Simulation summary

According to r2SCAN+D4, the (101) surface plane of bismuth oxyselenide (space group I4/mmm) (7.4 Å slab) (remark: doubtful: it includes the strain energy of another functional's geometry) has an E_surf of 0.60 J m-2.
At the LDA level, the (11-20) surface plane of Zn4MgS5 (space group R3m) (5.8 Å slab) (remark: doubtful: it includes the strain energy of another functional's geometry) shows an E_surf of 0.74 J m-2.
According to PW91, the (010) surface plane of AlScN2 (space group C2/m) (4.5 Å slab) (remark: doubtful: it includes the strain energy of another functional's geometry) has an E_surf of 2.90 J m-2.
At the PBEsol level, the (010) surface of Ga3AlSb4 (space group Cm) (10.8 Å film) shows an E_surf of 0.58 J m-2.
At the r²SCAN level, the (110) surface of SiO2 (space group C2221) (4.3 Å film) shows an E_surf of 0.65 J m-2. In experiments on SiO2 (amorphous), the mean surface energy is 0.259 J/m² (296 K, heat of solution).
At the PET-OMat-S (machine-learned potential) level, the (010) surface plane of Ga4PAs2Sb (space group Cm) (8.2 Å slab) shows an E_surf of 0.50 J m-2.
According to PET-MAD-S 1.6 (machine-learned potential), the (11-20) surface plane of B4N3P (space group P3m1) (5.4 Å slab) has an E_surf of -0.46 J m-2.
At the PBEsol level, the (10-10) surface plane of iron monosilicide (space group P63/mmc) (7.2 Å slab) (remark: doubtful: it includes the strain energy of another functional's geometry) shows an E_surf of 1.95 J m-2.
At the PET-OMat-S (machine-learned potential) level, the (110) surface of rock-salt InSe (space group Fm-3m) (4.2 Å film) shows an E_surf of 0.23 J m-2.
According to PBE, the (101) surface plane of Co2YB2 (space group I4/mmm) (6.6 Å slab) has an E_surf of 2.44 J m-2.
According to PW91, the (100) surface of beta-Ga2O3 (space group C2/m) (12.1 Å film) (remark: doubtful: it includes the strain energy of another functional's geometry) has an E_surf of 0.55 J m-2.
According to PBE, the (001) surface plane of rock salt tin telluride (9.4 Å slab) (remark: doubtful: it includes the strain energy of another functional's geometry) has an E_surf of 0.19 J m-2.
According to PBE, the (10-10) surface plane of TiZr2N3 (space group P-3m1) (5.5 Å slab) (remark: doubtful: it includes the strain energy of another functional's geometry) has an E_surf of 2.56 J m-2.
At the PBEsol level, the (001) surface of rock-salt LuS (space group Fm-3m) (10.6 Å film) shows an E_surf of 0.73 J m-2.
At the PBEsol level, the (0001) surface plane of rh-indium oxide (4.8 Å slab) shows an E_surf of 1.25 J m-2.
At the RPBE level, the (10-10) surface of ZrTi2C3 (space group P-3m1) (11.0 Å film) (remark: doubtful: it includes the strain energy of another functional's geometry) shows an E_surf of 3.75 J m-2.
At the WC level, the (001) surface plane of Al4Ni3 (space group C2/m) (13.7 Å slab) (remark: doubtful: it includes the strain energy of another functional's geometry) shows an E_surf of 1.60 J m-2.
At the SevenNet-0 (machine-learned potential) level, the (010) surface plane of PdHfSi (space group Pnma) (7.7 Å slab) shows an E_surf of 1.81 J m-2.
According to PET-OMAD-S (machine-learned potential), the (11-20) surface of AgAl (space group R-3m) (7.3 Å film) has an E_surf of 1.15 J m-2.
At the vdW-DF-C09 level, the (001) surface plane of rock salt titanium nitride (18.9 Å slab) (remark: doubtful: it includes the strain energy of another functional's geometry) shows an E_surf of 1.83 J m-2.
According to PBEsol, the (11-20) surface plane of PbSbAsO6 (space group P312) (7.7 Å slab) has an E_surf of 0.93 J m-2.
According to PET-OMat-S+D3(BJ) (machine-learned potential), the (010) surface plane of AlGa3P2As2 (space group Cm) (3.9 Å slab) has an E_surf of 0.79 J m-2.
At the SevenNet-0 (machine-learned potential) level, the (010) surface plane of Zn2MgO3 (space group Imm2) (19.4 Å slab) shows an E_surf of 0.92 J m-2.
According to r²SCAN, the (010) surface plane of CoMo2S4 (space group C2/m) (8.0 Å slab) has an E_surf of 1.03 J m-2.